Calculated properties

At the r²SCAN level, zinc-blende SiC (3C, F-43m) with 6.25% B substitution on the Si sublattice (3.0×10²¹ dopants/cm³) (neutral dopants in a periodic supercell, undoped r2SCAN lattice parameters, without SOC) (remark: the same calculation in HSE06 missed its lab check) shows an optical effective mass of the holes of 0.722 m_e and a unscreened plasma energy of 2.40 eV.
At the HSE06 on r²SCAN geometries level, indium-doped Si3Ge (P-4m2) with [In_Ge] = 1.5×10²¹ cm⁻³ (12.5% of that sublattice) (neutral dopants arranged periodically in an ordered alloy, fixed undoped r2SCAN cell, without spin-orbit interaction) (remark: this method missed its lab check; the mass is rough, as the band is strongly mixed) shows an optical effective mass of the holes of 0.375 m_e and a unscreened plasma energy of 2.35 eV.
According to r²SCAN, heavily doped Si (Fd-3m) with Al substituting for 1.56% of the host atoms (7.7×10²⁰ cm⁻³) (neutral dopants in a periodic supercell, undoped r2SCAN lattice parameters, without SOC) (remark: the same calculation in HSE06 missed its lab check) has an optical effective mass of the holes of 0.374 m_e and a unscreened plasma energy of 1.69 eV.
At the TASK on r²SCAN+rVV10 geometries level, 2H-WSe2 (P63/mmc) substitutionally doped with arsenic to 5.0×10²⁰ cm⁻³ (1.56% of the selenium sites) (neutral dopants periodically arranged in the layered bulk, cell fixed to the undoped r2SCAN+rVV10 one, spin-orbit interaction omitted) (remark: the same calculation in HSE06 missed its lab check; the sampled k-points may miss some valleys) shows an optical effective mass of the holes of 0.875 m_e and a unscreened plasma energy of 0.891 eV.
At the LAK on r²SCAN+rVV10 geometries level, 2H-WSe2 (P63/mmc) with Ta on 4.17% of the W sites (6.7×10²⁰ cm⁻³) (bulk layered crystal, periodic array of neutral dopants, at the undoped r2SCAN+rVV10 lattice, no spin-orbit coupling) (remark: the same calculation in HSE06 missed its lab check; the sampled k-points may miss some valleys) shows an optical effective mass of the holes of 0.871 m_e and a unscreened plasma energy of 1.03 eV.
According to TASK on r²SCAN geometries, B-doped SiGe (F-43m, 2.2×10²⁰ cm⁻³, 0.926% of Si sites substituted) (neutral dopants arranged periodically in an ordered alloy, fixed undoped r2SCAN cell, without spin-orbit interaction) (remark: the same calculation in HSE06 missed its lab check) has an optical effective mass of the holes of 0.264 m_e and a unscreened plasma energy of 1.06 eV.
At the LAK on r²SCAN geometries level, Si3Ge (P-4m2) doped with gallium to 2.5×10²⁰ cm⁻³ (2.08% of the germanium sites) (neutral dopants arranged periodically in an ordered alloy, fixed undoped r2SCAN cell, without spin-orbit interaction) (remark: the same calculation in HSE06 missed its lab check) shows an optical effective mass of the holes of 0.337 m_e and a unscreened plasma energy of 1.01 eV.
According to TASK on r²SCAN+rVV10 geometries, Nb-substituted 2H-MoTe2 (P63/mmc, 12.5% of the Mo sublattice, 1.6×10²¹ dopants/cm³) (neutral dopants periodically arranged in the layered bulk, cell fixed to the undoped r2SCAN+rVV10 one, spin-orbit interaction omitted) (remark: the same calculation in HSE06 missed its lab check; the band is ill-defined at some k-points; the mass is rough, as the band is strongly mixed; the sampled k-points may miss some valleys) has an optical effective mass of the holes of 1.39 m_e and a unscreened plasma energy of 1.27 eV.
At the r²SCAN on r²SCAN+rVV10 geometries level, 2H-WS2 (P63/mmc) substitutionally doped with phosphorus to 3.7×10²⁰ cm⁻³ (1% of the sulfur sites) (neutral dopants periodically arranged in the layered bulk, cell fixed to the undoped r2SCAN+rVV10 one, spin-orbit interaction omitted) (remark: the same calculation in HSE06 missed its lab check) shows an optical effective mass of the holes of 0.742 m_e and a unscreened plasma energy of 0.827 eV.
According to HSE06 on r²SCAN geometries, Ga-doped SiGe (F-43m, 8.7×10²⁰ cm⁻³, 3.7% of Si sites substituted) (neutral dopants arranged periodically in an ordered alloy, fixed undoped r2SCAN cell, without spin-orbit interaction) (remark: this method missed its lab check) has an optical effective mass of the holes of 0.325 m_e and a unscreened plasma energy of 1.92 eV.
At the r²SCAN level, Ga-doped 4H-SiC (P6₃mc, 1.3×10²¹ cm⁻³, 2.78% of Si sites substituted) (neutral dopant in a periodic supercell, hexagonal site with 4 C neighbors, undoped r2SCAN lattice parameters, 3m site symmetry, without SOC) (remark: the same calculation in HSE06 missed its lab check; another form is close in energy, and other methods may prefer it; the mass is rough, as the band is strongly mixed) shows an optical effective mass of the holes of 1.15 m_e and a unscreened plasma energy of 1.27 eV.
At the HSE06 on r²SCAN+rVV10 geometries level, 2H-WSe2 (P63/mmc) substitutionally doped with arsenic to 6.7×10²⁰ cm⁻³ (2.08% of the selenium sites) (neutral dopants periodically arranged in the layered bulk, cell fixed to the undoped r2SCAN+rVV10 one, spin-orbit interaction omitted) (remark: this method missed its lab check; the sampled k-points may miss some valleys) shows an optical effective mass of the holes of 0.782 m_e and a unscreened plasma energy of 1.09 eV.
At the HSE06 on r²SCAN geometries level, SiGe (F-43m) with In on 6.25% of the Ge sites (1.5×10²¹ cm⁻³) (ordered alloy, periodic array of neutral dopants, at the undoped r2SCAN lattice, no spin-orbit coupling) (remark: this method missed its lab check) shows an optical effective mass of the holes of 0.349 m_e and a unscreened plasma energy of 2.40 eV.
According to LAK on r²SCAN+rVV10 geometries, 2H-MoSe2 (P63/mmc) substitutionally doped with niobium to 3.2×10²⁰ cm⁻³ (2% of the molybdenum sites) (neutral dopants periodically arranged in the layered bulk, cell fixed to the undoped r2SCAN+rVV10 one, spin-orbit interaction omitted) (remark: the same calculation in HSE06 missed its lab check) has an optical effective mass of the holes of 0.972 m_e and a unscreened plasma energy of 0.677 eV.
According to LAK on r²SCAN+rVV10 geometries, 2H-MoS2 (P63/mmc) with P on 1% of the S sites (3.7×10²⁰ cm⁻³) (bulk layered crystal, periodic array of neutral dopants, at the undoped r2SCAN+rVV10 lattice, no spin-orbit coupling) (remark: the same calculation in HSE06 missed its lab check) has an optical effective mass of the holes of 0.813 m_e and a unscreened plasma energy of 0.791 eV.
According to r²SCAN, 4H-SiC (P63mc) with Al on 1.56% of the Si sites (7.6×10²⁰ cm⁻³) (periodic array of neutral dopants, site beside 4 C (hexagonal), at the undoped r2SCAN lattice, site symmetry 3m, no spin-orbit coupling) (remark: the same calculation in HSE06 missed its lab check; another form is close in energy, and other methods may prefer it) has an optical effective mass of the holes of 1.17 m_e and a unscreened plasma energy of 0.942 eV.
According to HSE06 on r²SCAN geometries, Fd-3m Si with [Tl_Si] = 1.5×10²¹ cm⁻³ (3.12% of lattice sites) (neutral dopants in a periodic supercell, undoped r2SCAN lattice parameters, without SOC) (remark: this method missed its lab check; the mass is rough, as the band is strongly mixed) has an optical effective mass of the holes of 0.390 m_e and a unscreened plasma energy of 2.34 eV.
At the HSE06 on r²SCAN+rVV10 geometries level, 2H-WS2 (P63/mmc) with P on 6.25% of the S sites (2.3×10²¹ cm⁻³) (bulk layered crystal, periodic array of neutral dopants, at the undoped r2SCAN+rVV10 lattice, no spin-orbit coupling) (remark: this method missed its lab check) shows an optical effective mass of the holes of 0.725 m_e and a unscreened plasma energy of 2.09 eV.
At the r²SCAN level, In-doped 4H-SiC (P6₃mc, 1.0×10²¹ cm⁻³, 2.08% of Si sites substituted) (neutral dopant in a periodic supercell, hexagonal site with 4 C neighbors, undoped r2SCAN lattice parameters, 3m site symmetry, without SOC) (remark: the same calculation in HSE06 missed its lab check; another form is close in energy, and other methods may prefer it; the mass is rough, as the band is strongly mixed) shows an optical effective mass of the holes of 1.47 m_e and a unscreened plasma energy of 0.973 eV.
At the TASK on r²SCAN geometries level, Ga-doped SiGe (F-43m, 8.7×10²⁰ cm⁻³, 3.7% of Ge sites substituted) (neutral dopants arranged periodically in an ordered alloy, fixed undoped r2SCAN cell, without spin-orbit interaction) (remark: the same calculation in HSE06 missed its lab check) shows an optical effective mass of the holes of 0.301 m_e and a unscreened plasma energy of 1.99 eV.
At the LAK on r²SCAN+rVV10 geometries level, 2H-MoSe2 (P63/mmc) substitutionally doped with arsenic to 3.2×10²⁰ cm⁻³ (1% of the selenium sites) (neutral dopants periodically arranged in the layered bulk, cell fixed to the undoped r2SCAN+rVV10 one, spin-orbit interaction omitted) (remark: the same calculation in HSE06 missed its lab check) shows an optical effective mass of the holes of 0.991 m_e and a unscreened plasma energy of 0.670 eV.
According to r²SCAN, B-doped SiGe (F-43m, 3.7×10²⁰ cm⁻³, 1.56% of Ge sites substituted) (neutral dopants arranged periodically in an ordered alloy, fixed undoped r2SCAN cell, without spin-orbit interaction) (remark: the same calculation in HSE06 missed its lab check) has an optical effective mass of the holes of 0.300 m_e and a unscreened plasma energy of 1.30 eV.
According to TASK on r²SCAN+rVV10 geometries, 2H-WS2 (P63/mmc) substitutionally doped with nitrogen to 7.7×10²⁰ cm⁻³ (2.08% of the sulfur sites) (neutral dopants periodically arranged in the layered bulk, cell fixed to the undoped r2SCAN+rVV10 one, spin-orbit interaction omitted) (remark: the same calculation in HSE06 missed its lab check; the mass is rough, as the band is strongly mixed) has an optical effective mass of the holes of 0.835 m_e and a unscreened plasma energy of 1.12 eV.
According to r²SCAN, B-doped 4H-SiC (P6₃mc, 1.0×10²¹ cm⁻³, 2.08% of Si sites substituted) (neutral dopant in a periodic supercell, hexagonal site with 4 C neighbors, undoped r2SCAN lattice parameters, 3m site symmetry, without SOC) (remark: the same calculation in HSE06 missed its lab check; another form is close in energy, and other methods may prefer it) has an optical effective mass of the holes of 1.09 m_e and a unscreened plasma energy of 1.13 eV.